gas-phase reaction W(NtBu)2H(NMe2) → W(NtBu)2 + HNMe2 by ωB97M-V//PBE0-D3(BJ) (remark: not checked against measurements; spin-contaminated) => ΔH$_{rxn}$ at 298 K 328.3 kJ mol⁻¹, G(products) − G(reactants) at 298 K and 1 bar 279 kJ mol⁻¹, G(products) − G(reactants) at 500 K and 1 bar 243 kJ mol⁻¹, G(products) − G(reactants) at 700 K and 1 bar 209 kJ mol⁻¹
Ga$_{2}$O$_{3}$ in the amorphous phase, Ga atom (neighbours O at 1.86, 1.88, 1.91, 1.94 and 2.07 Å; nearest metal Ga at 2.80 Å; 2.57 Å from the defect) at interstitial H (charge +1; as a hydroxyl; nearest metals Ga at 2.5 Å, Ga at 2.6 Å, Ga at 2.6 Å, Ga at 3.2 Å and Ga at 3.3 Å) by LAK on r2SCAN geometries (remark: such values missed their lab check; a learned potential made the glass) => C_Q (e²qQ/h) of ⁷¹Ga -23.2 MHz, EFG tensor asymmetry 0.57
a-InGaZnO (In:Ga:Zn = 3:2:1), In atom (neighbours O at 2.05, 2.06, 2.07 and 2.08 Å; nearest metal Ga at 3.31 Å; 4.29 Å from the defect) at an O vacancy (charge +1; the missing O was bonded to 3 In; nearest metals In at 2.1 Å, In at 2.4 Å, In at 3.2 Å, In at 3.3 Å and Ga at 3.5 Å) by HSE06 on r2SCAN geometries (remark: not checked against measurements; a learned potential made the glass; it may ionize in a larger cell; this method's Ga and In couplings were 30 to 70% too small in two measured radicals; the isotropic part lacks core polarization; this form is never the stable one in HSE06) => ¹¹⁵In hyperfine tensor average (A$_{xx}$ + A$_{yy}$ + A$_{zz}$)/3 341 MHz, ¹¹⁵In hyperfine interaction along the principal axis of weakest coupling 337 MHz, A$_{mid}$(¹¹⁵In) (hyperfine principal value of intermediate magnitude) 338 MHz, ¹¹⁵In A-tensor principal value (largest by absolute value) 347 MHz
Si$_{3}$H$_{8}$* + Br* → SiH$_{3}$SiH$_{2}$SiH$_{2}$* + HBr* on Si-terminated tetragonal MoSi$_{2}$(112) by harmonic transition-state theory on rev-vdW-DF2 (remark: this method missed its lab check on barriers) => 200 °C forward rate constant per site at unit coverages, log10(k/s⁻¹) -0.3, 300 °C forward rate constant per site at unit coverages, log10(k/s⁻¹) 1.9, 400 °C forward rate constant per site at unit coverages, log10(k/s⁻¹) 3.4, base-10 logarithm of the per-site reverse rate constant in s⁻¹ at 300 °C and unit coverages 7.2
organosilicate glass (SiCOH) with two methyl groups to three Si (modelled as Si27C18O45H54), one Ne atom, at one cell's bottleneck, centred 1.91 Å from the nearest atom of the undisturbed glass, closest contact Ne to H 2.45 Å by rev-vdW-DF2 on r2SCAN+rVV10 geometries (remark: not checked against measurements; the glass is a bond-switching model; a lower path may be missing) => bottleneck energy of the easiest permeation path through the glass, relative to the permeant in vacuum 0.03 eV, bottleneck energy of the easiest diffusion path through the glass, relative to the most stable site 0.14 eV
amorphous In-Ga-Zn oxide (In:Ga:Zn = 5:1:6), Zn atom (bonded to 4 O; 2.63 Å from the defect) at interstitial H (charge +1; as a hydroxyl; nearest metals Zn at 2.5 Å, Zn at 2.6 Å, In at 2.7 Å, In at 3.0 Å and Zn at 3.3 Å) by r2SCAN (remark: not checked against measurements; a learned potential made the glass; without the cell's charged background, about 0.2 eV higher per unit of positive charge; with the core hole its sign may differ) => initial-state ΔBE(Zn 1s) vs. the Zn mean in the defect-free film 0.48 eV, initial-state contribution to the Zn 1s binding energy shift, referenced to the same atom with no defect present 0.15 eV
a-InGaZnO (In:Ga:Zn = 3:1:1), Zn atom (neighbours O at 1.94, 2.01 and 2.05 Å; H at 1.64 Å; nearest metal In at 3.10 Å; 1.64 Å from the defect) at an O vacancy holding one H (charge -1; as H on metal; the missing O was bonded to 2 In and 2 Zn; nearest metals Ga at 1.6 Å, In at 1.6 Å, Zn at 2.1 Å, Ga at 3.2 Å and Zn at 3.4 Å) by LAK on r2SCAN geometries (remark: such values missed their lab check; a learned potential made the glass; it may ionize in a larger cell; metals trap two of the electrons, and in HSE06 such forms are almost never as stable as charge +1; the sign means little, as η is near 1) => ⁶⁷Zn quadrupole coupling C_Q (eQV_zz/h) 19.0 MHz, EFG tensor asymmetry 0.91
glassy HfF$_{4}$, reaction Hf* + F* + HBr(g) → HfBr* + HF(g) at a top Hf atom (originally bonded to 6 F), 1.39 nm² cell by HSE06-D3(BJ)//r2SCAN+rVV10 (remark: not checked against measurements; one site of one small amorphous model) => ΔE$_{rxn}$ for the ligand-uptake step 0.06 eV
interstitial H in amorphous In-Ga-Zn oxide (In:Ga:Zn = 1:2:1), 171-atom sample no. 5, Fermi level at the conduction band minimum, against ½H2 by HSE06 (relaxed in HSE06) (remark: a learned potential made the glass; not checked against measurements; includes a lasting rearrangement of the glass) => defect formation energy at the lowest-energy site (q = -1, OH beside two trapped electrons) -0.58 eV
Ge, Mn$_{Ge}$, net spin 3 μB at charge 0 and 4 μB at charge -1 by HSE06 (remark: may be a broken-symmetry spin state; such values missed their lab check) => free-to-bound emission linewidth at 0 K (electron capture in charge state 0) 0.06 eV, emission FWHM at 0 K for hole capture in charge state -1 0.04 eV
O vacancy with added F near the interface of amorphous HfO2 on monolayer WSe2, 2.0 Å into the amorphous HfO2 from interface 1 by HSE06+D3(BJ) (remark: one site in one model; the defect moves or rebonds away from this site; includes a wider rearrangement of the stack; a lower structure may be missing; not checked against measurements) => passivation reaction energy (negative if exothermic) exchanging atoms with F2 molecules (Fermi level at mid-gap of monolayer WSe2) -5.61 eV, passivation reaction energy (negative if exothermic) from HF, releasing 1/2 H2 (Fermi level at mid-gap of monolayer WSe2) -2.71 eV
reaction CH$_{2}$FCN(g) → CH$_{2}$CN(g) + F(g), parent molecule: fluoroacetonitrile by B2GP-PLYP-D3(BJ)//ωB97X-D3(BJ) (remark: not checked against measurements) => BDE at 0 K 4.15 eV
P42/nmc tetragonal Hf$_{0.5}$Zr$_{0.5}$O$_{2}$ containing 6.25% cerium on the metal sites, clamped to the polar phase's (001) plane at -1% biaxial strain, in its own lowest orientation, one quasi-random Hf15Zr15Ce2O64 cell by HSE06 on r2SCAN+rVV10 geometries (remark: not checked against measurements) => calculated band gap E$_{g}$ (counting any defect levels) 4.31 eV
the aqueous cleavage of the Si-N bond of SiF3-NHSiH3 (a cluster model of silicon nitride) by HF with H3O⁺, 3 further explicit waters, etchant at 1 mol/L, its parts already together, associative path by ωB97M-V/SMD//B3LYP-D4 (remark: this method missed its lab check; rough, as its top isn't a saddle; ωB97M-V's Si-N barriers are far below those from measured etch rates) => ΔG‡ component at 25 °C from the electronic energy in vacuum -4.3 kJ mol⁻¹, continuum solvation term of the activation Gibbs energy ΔG‡ at 25 °C 85.9 kJ mol⁻¹, zero-point component ΔE$_{ZPE}$ of the Gibbs activation energy at 25 °C -16.1 kJ mol⁻¹, thermal contribution to the activation enthalpy (excluding zero-point energy) at 25 °C 9.1 kJ mol⁻¹, entropic barrier −TΔS‡ at 25 °C -19.8 kJ mol⁻¹
amorphous InGaZnO4, O atom (of a hydroxyl; neighbours Ga at 1.86 Å (which has 5 O), In at 2.17 Å (6 O); H at 1.035 Å; 1.03 Å from the defect) at interstitial H (charge +1; as a hydroxyl; nearest metals Ga at 2.3 Å, Zn at 2.6 Å, In at 2.8 Å, In at 2.9 Å and In at 3.0 Å) by r2SCAN with a full core hole (remark: such values missed their lab check; a learned potential made the glass; includes a lasting rearrangement of the glass) => O K-edge XAS onset shift vs. the same atom in the defect-free structure 1.07 eV, shift of the intensity-weighted mean energy of the O K-edge absorption vs. the same atom with the defect absent 0.97 eV
single gas-phase pair of neutral Na and Tc atoms, lowest electronic state found, head-on collision, by centre-of-mass energy by scalar-relativistic LDA (remark: not checked against measurements) => distance of closest approach at 1 eV 1.941 Å, distance of closest approach at 3 eV 1.763 Å, distance of closest approach at 10 eV 1.480 Å, distance of closest approach at 30 eV 1.233 Å, distance of closest approach at 100 eV 0.947 Å, distance of closest approach at 300 eV 0.700 Å
gas-phase fragmentation of the rearranged NiCl$_{2}$(C$_{2}$H$_{4}$)⁺ cation to NiCl(C$_{2}$H$_{4}$)⁺ and atomic chlorine by ωB97M-V//ωB97X-D3(BJ) (remark: not checked against measurements) => E$_{diss}$ at 0 K 1.90 eV
polar orthorhombic Hf$_{0.25}$Zr$_{0.75}$O$_{2}$ (S.G. 29, Pca21), 3.12% O site vacancies, uncompensated, stress-free, one quasi-random Zr24Hf8O62 cell, uniform polarization reversal through the tetragonal structure by PBEsol (remark: not checked against measurements) => activation barrier for ferroelectric switching 52.5 meV per formula unit, total energy change on polarization reversal with the dopant configuration frozen 0.6 meV per formula unit, P$_{s}$ = ΔP/2 along the c axis 56.5 μC/cm2
decomposition of surface-bound CH$_{3}$CHOH to surface-bound CH$_{3}$CHO and hydrogen adatom on Ru(0001) by rev-vdW-DF2 (remark: not checked against measurements) => ΔE$_{rxn}$ (species adsorbed separately) -0.52 eV
decomposition of surface-bound CH$_{3}$CH(CH$_{3}$)OH to surface-bound CH$_{3}$C(CH$_{3}$)OH and H on Rh(111) with 9.9 coadsorbed CO per nm², 1.01 nm² cell by r2SCAN+rVV10//rev-vdW-DF2 (remark: the same calculation in rev-vdW-DF2 missed its lab check on clean surfaces' barriers; the barrier may be too low, as DFT didn't follow the whole path; any barrier to entering the layer is left out; the slab's lower magnetic state isn't used) => apparent activation energy relative to the gas-phase reactant -0.28 eV
single gas-phase pair of neutral Be and In atoms, lowest electronic state found, head-on collision, by centre-of-mass energy by scalar-relativistic r2SCAN (remark: not checked against measurements) => distance of closest approach at 1 eV 1.848 Å, distance of closest approach at 3 eV 1.648 Å, distance of closest approach at 10 eV 1.361 Å, distance of closest approach at 30 eV 1.074 Å, distance of closest approach at 100 eV 0.796 Å, distance of closest approach at 300 eV 0.576 Å
clean c-TaN(100) with a distorted structure, C atom (in CHO2; bonded to H and 2 O) of reacted HCOOH (split into CHO2 (on Ta) and H (on N)), coverage 0.65 per nm² by RPBE ΔSCF on r2SCAN+rVV10 geometries (remark: its lab check passed, but had no case like this; the thin slab distorts; the surface is metastable, as it has a lower form; the slab is probably too thin, so it may be 0.4 eV off; other products may be lower) => BE(C 1s) relative to the Fermi edge with single-line experimental calibration 287.33 eV
AlSb (aluminum antimonide), Hf$_{Al}$ by HSE06 => d$_{NN}$(Hf–Sb) at q = +1 2.80 Å, off-center distance of the Hf dopant, charge state +1 0.12 Å, d$_{NN}$(Hf–Al) at q = -1 2.86 Å, off-center distance of the Hf dopant, charge state -1 2.42 Å
gaseous LaBr2, name: lanthanum dibromide by ωB97M-V//ωB97X-D3(BJ) => cation relaxation energy (E$_{relaxed}$ − E$_{neutral}$ geometry) -0.07 eV, anion relaxation energy (E$_{relaxed}$ − E$_{neutral}$ geometry) -0.14 eV